DFT results

At the DFT-PBEsol level, Fe2Sb3 in R-3c shows an elastic constant C13 of 93.79 GPa, an elastic constant C33 of 164.9 GPa, an elastic constant C44 of 98.03 GPa, a highest spin moment of any atom of 0.517 μ_B, a ν (Hill average) of 0.334 and a longitudinal sound velocity v_l (polycrystalline) of 4.578 km/s. According to r2SCAN+SOC, Ag3In2Sn2 in C2/m has a theoretical bandgap energy of 0.00 eV. At the DFT-PBEsol level, CsNaCdO2 in C2/c, no. 15 shows a heat of formation of -1.21 eV atom⁻¹. According to hybrid DFT (HSE06), sodium ozonide(010) in Imm2, no. 44 (10.8 Å film) (remark: doubtful: it includes the strain energy of another functional's geometry) has a surface energy γ of 0.53 J m⁻².